Computed values

We ran rev-vdW-DF2 on r²SCAN+rVV10 geometries on isolated Ir atom on defective free-standing ML 1T-ZrS2 (one V_S, upper S sublayer) (remark: not checked against measurements) and found that its penetration barrier from above, relative to the landing site is 1.35 eV and its crossing barrier from the lower face to the upper face, with the landed adatom as initial state is 1.93 eV.

When Rh2Si (space group Pnma) (stoichiometric crystal) is calculated with PBEsol + transition-state theory with r²SCAN vibrations (remark: the same calculation in r2SCAN missed its lab check on diffusion in compounds; a lower path may exist), the E_a of Si net-transport diffusivity (not tracer) at 300 °C, ∥ c is 4.41 eV, the log₁₀ of the c-axis Si diffusivity for net mass transport (not the tracer diffusivity) in cm²/s at 100 °C is -59.9, the log₁₀ of the c-axis Si diffusivity for net mass transport (not the tracer diffusivity) in cm²/s at 300 °C is -39.1 and the log₁₀ of the c-axis Si diffusivity for net mass transport (not the tracer diffusivity) in cm²/s at 400 °C is -33.3.